First-principles data

With PBEsol ΔSCF on r2SCAN+rVV10 geometries, we obtain for an In atom (in C5H8InO3; bonded to 3 O, and to 2 O of the surface) of the adsorbed product of the step O-In(acac)2* + H2O → O-In(OH)(acac)* + Hacac (earlier: In(acac)3 binds at O-H and loses acac as Hacac) on am-InGaZnO₄ with a surface OH concentration of 6.9 per nm² (coverage 0.86 per nm²) (remark: its lab check passed, but had no case like this; one small patch, and a learned potential made the glass; the surface is metastable, as it has a lower form; the product may have lower forms) a ΔE_B(In 3d5/2) relative to the substrate line of 0.69 eV.